First-principles data

Formula, Space group, System, Functional, Remark, Result
ZrWN2 (11-20) surface, P-6m2, 7.3 Å thick film, r²SCAN+rVV10, -, density of states N(E) averaged over approximately E_F ± 0.2 eV 0.267 states/eV per atom
Zr2NbCN2, Imm2, -, r2SCAN, -, volume 11.9 Å3/atom
orthorhombic barium iodide (0 0 1) surface, Pnma, 15.9 Å thick film, r2SCAN, -, E_vac − E_VBM 6.88 eV
Fe4Co (10-11) surface, R-3m, 8.3 Å thick film, PBE, doubtful, density of states N(E) averaged over approximately E_F ± 0.2 eV 2.103 states/eV per atom
ordered Hf0.5Zr0.5O2 (1 1 0) surface, I41/a, 3.6 Å thick film, PBE, -, mean nearest-neighbour distance 1.994 Å; slab thickness d between the centres of the outermost atoms 1.924 Å; closest atom–atom distance 1.992 Å
In2AlAs3, Cc, -, PBEsol, doubtful: the gap is so narrow that the bands may be crossed or inverted, computed bandgap energy 0.13 eV
Hf2CoAuSn2 (11-20) surface, R3m, 4.4 Å thick film, LDA, -, electron affinity (EA) 4.04 eV
NbWSe3Te, P3m1, "substitutional vanadium on the Nb site, 1/4 substitution", PBE+D3(BJ), -, density of states N(E) averaged over approximately E_F ± 0.4 eV 0.388 states/eV per atom; spin polarisation of the electronic states near the Fermi level -14.86 %; net μ_spin per cell 3.188 μ_B; max. atomic spin moment m_s 1.121 μ_B